Calculated properties

- scheelite-structured calcium tungstate (112) with a gold(111) overlayer: r2SCAN+rVV10 (remark: this method failed a lab check: a work of adhesion's change between two substrates) work of separation (WoS) 0.490 J/m^2, metal–substrate work of adhesion W_a (not exceeding 2σ_metal) 0.488 J/m^2, contact angle 127 °
- tetragonal pentatantalum trisilicide (110) on top of orthorhombic chromium monoboride (021): r2SCAN+rVV10 work of interfacial separation 5.77 J/m^2, shortest interatomic distance across the interface 2.32 Å, contact potential V_c -0.642 eV
- tetragonal pentamolybdenum trisilicide (100) on top of tetragonal Mo5Ge3(100), fit 3: r2SCAN+rVV10 work of interfacial separation 4.93 J/m^2, shortest interatomic distance across the interface 2.52 Å, contact potential V_c 0.0375 eV
- Fm-3m Al(100) on Fm-3m SrSe(100): r2SCAN+rVV10 (remark: this method failed a lab check: work of separation) work of interfacial separation 0.540 J/m^2